Simulation summary

SrBaBr2 [R-3m] by HSE06 -> elastic Debye temperature 113.8 K
Ag2 Li1 Pd1 Zr8 [I4/mmm], +4.5% shear, axes [100] and [001] by PET-OMat-S (machine-learned potential) -> lowest optical phonon at the zone centre (negative if imaginary) 57.70 cm⁻¹
beta-GaS [P63/mmc], +3.38% shear strain between [1-100] and [11-20] by PBEsol+D3 -> lowest optical phonon at the zone centre (negative if imaginary) 26.55 cm⁻¹
infinite-layer SrCuO2 [P4/mmm] by MACE-MPA-0 (machine-learned potential) -> volume 13.6 Å³/atom